Simulation summary

Q: What does DFT (r2SCAN) give for orthorhombic Al9Ag2Sr3 in Immm?
A: The plasma frequency is 3.10 eV, the Fermi-surface rms average of v_F is 6.04 ×10⁵ m/s, the ρ·λ is 32.5 ×10⁻¹⁶ Ω m², the ω_p,min is 2.57 eV, the largest principal plasma frequency is 3.79 eV and the product of resistivity and electron mean free path along the most favourable axis is 22.1 ×10⁻¹⁶ Ω m².

Q: What does DFT (r2SCAN) give for tetragonal Sn2V5Ti in P-4m2?
A: The plasma frequency is 1.60 eV, the Fermi-surface rms average of v_F is 1.80 ×10⁵ m/s, the ρ·λ is 37.7 ×10⁻¹⁶ Ω m², the ω_p,min is 1.53 eV, the largest principal plasma frequency is 1.73 eV and the product of resistivity and electron mean free path along the most favourable axis is 35.1 ×10⁻¹⁶ Ω m².

Task: estimate the DFT (r2SCAN) result for orthorhombic PtPdYLa in Amm2.
Answer: plasma frequency 4.43 eV, Fermi-surface rms average of v_F 5.34 ×10⁵ m/s, ρ·λ 13.9 ×10⁻¹⁶ Ω m², ω_p,min 3.50 eV, largest principal plasma frequency 5.04 eV and product of resistivity and electron mean free path along the most favourable axis 11.1 ×10⁻¹⁶ Ω m²

Task: estimate the DFT (r2SCAN) result for cubic NbO in Pm-3m.
Answer: plasma frequency 5.32 eV, Fermi-surface rms average of v_F 6.27 ×10⁵ m/s and ρ·λ 11.3 ×10⁻¹⁶ Ω m²

Q: What does DFT (r2SCAN) give for hexagonal Be2Mn in P6_3/mmc?
A: The plasma frequency is 1.71 eV, the Fermi-surface rms average of v_F is 2.33 ×10⁵ m/s, the ρ·λ is 43.4 ×10⁻¹⁶ Ω m², the ω_p,min is 1.51 eV, the largest principal plasma frequency is 1.80 eV and the product of resistivity and electron mean free path along the most favourable axis is 41.5 ×10⁻¹⁶ Ω m².

Task: estimate the DFT (r2SCAN) result for orthorhombic Rh2RuY5 in Pbam.
Answer: plasma frequency 2.27 eV, Fermi-surface rms average of v_F 2.80 ×10⁵ m/s, ρ·λ 28.8 ×10⁻¹⁶ Ω m², ω_p,min 2.20 eV, largest principal plasma frequency 2.35 eV and product of resistivity and electron mean free path along the most favourable axis 27.9 ×10⁻¹⁶ Ω m²

Q: What does DFT (r2SCAN) give for monoclinic Zn2Ca3Sr4 in C2/m?
A: The plasma frequency is 2.36 eV, the Fermi-surface rms average of v_F is 3.48 ×10⁵ m/s, the ρ·λ is 33.7 ×10⁻¹⁶ Ω m², the ω_p,min is 2.03 eV, the largest principal plasma frequency is 2.60 eV and the product of resistivity and electron mean free path along the most favourable axis is 29.7 ×10⁻¹⁶ Ω m².

Task: estimate the DFT (r2SCAN) result for Ca2Ni3Sn5 in Ibam.
Answer: plasma frequency 3.38 eV, Fermi-surface rms average of v_F 4.87 ×10⁵ m/s, ρ·λ 22.4 ×10⁻¹⁶ Ω m², ω_p,min 3.32 eV, largest principal plasma frequency 3.45 eV and product of resistivity and electron mean free path along the most favourable axis 21.7 ×10⁻¹⁶ Ω m²